Computed values

When CaPtSiGe2 (space group I4mm) (biaxial ε∥ = +2.4%, (110) plane) is calculated with r²SCAN, the min. optical phonon freq. at Γ (imag. as negative) is 94.48 cm^-1.
We ran r2SCAN+rVV10 on Pb5SnS5Te (space group P3m1) (biaxial ε∥ = -1%, (11-20) plane) (remark: doubtful: the gap is so narrow that the bands may be crossed or inverted) and found that its computed band gap is 0.08 eV.
We ran BEEF-vdW on SrCaAuAs (space group F-43m) and found that its formation enthalpy is -0.99 eV per atom.
We ran r²SCAN on Mo2TiS3Se3 (space group R3) and found that its computed band gap is 0.00 eV.
We ran r²SCAN on Cu4Al3GaGe4 (space group I4mm) and found that its formation enthalpy is 0.03 eV per atom.
When LaCr2Si2C (space group P4/mmm) ([001] axis strained by +1%, remaining dimensions unchanged) is calculated with r²SCAN, the mean nearest-neighbor separation is 2.275 angstrom, the distance from silicon to the closest atom in its first coordination shell is 2.453 angstrom and the distance from Si to its farthest first-shell neighbor is 3.165 angstrom.
When CsRbCd2As2 (space group P4mm) is calculated with MGGAC, the CBM effective mass is 0.27 m₀.
When Ba2OsH6 (space group Fm-3m) is calculated with GGA-PBEsol, the ε(0) is 11.4.
When Ba2SrO3 (space group Immm) is calculated with SevenNet-0 (machine-learned potential), the formation enthalpy is -2.61 eV per atom.
When TiGa2Al (space group I-4m2) (same cell size and shape as ZrGa2Al) is calculated with HSE06, the DOS near EF (about ±0.2 eV) is 0.316 states/eV per atom and the mean Fermi velocity ⟨vF⟩ is 6.737 10⁵ m/s.
We ran GGA-PBEsol on VSiC2 (space group R3m) and found that its computed band gap is 0.00 eV.
When K2H2SSe (space group Pm) is calculated with SevenNet-l3i5 (machine-learned potential), the bulk modulus is 14 GPa.
We ran GGA-PBEsol on Sr2ZnSbBi (space group Pmmn) and found that its mean atomic volume is 31.7 A^3/atom.
When CaAg4Sb2 (space group R-3m) is calculated with PET-OMAD-S (machine-learned potential), the stiffness matrix element C44 is 13.09 GPa, the ν_VRH is 0.377, the longitudinal sound velocity vl (polycrystalline) is 3.230 km s⁻¹, the polycrystalline shear wave velocity is 1.437 km s⁻¹ and the Debye temperature from elastic constants is 174.2 K.
When stannite-type Cu2HgSiTe4 (uniaxial strain ∥ [100]: -0.8%) is calculated with HSE06, the computed minimum direct band gap is 0.837 eV.
We ran PET-OMat-S (machine-learned potential) on Pb2Sn2Se2STe (space group Cm) (biaxial ε∥ = +3%, (001) plane) (remark: without LO-TO splitting) and found that its top zone-centre optical mode is 166 cm^-1.
We ran GGA-PBEsol on RbAuH3 (space group I4/mmm) and found that its ⟨ε∞⟩ is 6.285, its n∞ (orientational average) is 2.507 and its signed birefringence (nε − nω) is -0.361.
We ran r2SCAN+SOC on SrMgPdGe2 (space group I-4m2) and found that its DOS near EF (about ±0.2 eV) is 0.314 states/eV per atom.
We ran GGA-PBEsol on Ba4AsCl5 (space group Immm) and found that its min. optical phonon freq. at Γ (imag. as negative) is 41.59 cm^-1, its ⟨ε∞⟩ is 3.958 and its n∞ (orientational average) is 1.990.
We ran DD-PBE0 on Tl2PbGeBr6 (space group R3) and found that its computed minimum direct band gap is 3.305 eV.
We ran r²SCAN on Ti3Mo2Al (space group P4/mmm) and found that its cell length a is 3.233 angstrom, its length of lattice vector c is 9.190 angstrom, its volumetric mass density is 6.268 g/cc, its mean nearest-neighbor separation is 2.706 angstrom and its average bond length from Mo to its 14 closest atoms is 2.920 angstrom.
When Sn2PbSiO8 (space group Cmmm) is calculated with GGA-PBEsol (remark: doubtful: the gap is so narrow that the bands may be inverted), the CBM effective mass is 0.16 m₀.
When MoTlOCl4 (space group C2) is calculated with rVV10, the net spin moment is 0.14 μB/atom.
We ran PET-OMAD-S (machine-learned potential) on Ge5Si3 (space group Amm2) (remark: without LO-TO splitting) and found that its top zone-centre optical mode is 453 cm^-1.
We ran HSE06 on Zr4AgCu (space group Cmmm) and found that its DOS near EF (about ±0.2 eV) is 0.471 states/eV per atom.
We ran r2SCAN+rVV10 on Hf3WN4 (space group Cmmm) and found that its formation enthalpy is -1.58 eV per atom.
We ran r2SCAN+rVV10 on SnSc4Te7 (space group P-3m1) and found that its formation enthalpy is -1.19 eV per atom.
When Ru2AuAl3 (space group P4/mmm) (same cell size and shape as Ru2CuAl3) is calculated with HSE06, the computed band gap is 0.00 eV.
When LiSnAs (space group P3m1) is calculated with rev-vdW-DF2, the computed band gap is 0.00 eV.
When Ca2RuPtO6 (space group C2/m) is calculated with PBEsol+SOC, the DOS near EF (about ±0.4 eV) is 0.315 states/eV per atom, the largest on-site spin moment is 1.230 μ_B and the maximum absolute m_orb over all atomic sites is 0.119 μ_B.
We ran GGA-PBEsol on Mg2Cd2HgTe5 (space group R3m) (at 1.5 GPa) (remark: without LO-TO splitting) and found that its top zone-centre optical mode is 280 cm^-1.
We ran GGA-PBEsol on Ni10SnGe (space group C2/m) and found that its formation enthalpy is -0.14 eV per atom.